## hexagonal B6 Nb2 Ru1 (space group P6/mmm)
DFT-r2SCAN results
formation energy: -0.48 eV per atom

## trigonal Cl6 K2 Th1 (space group P3̄)
r2SCAN+rVV10 results
formation energy: -2.47 eV per atom

## orthorhombic Co3 Se4 Tl2 (space group Ibam)
DFT-r2SCAN results
formation energy: -0.34 eV per atom

## Zr2FeCoSb2 (space group I-42d)
DFT-PBE results
formation energy: -0.60 eV per atom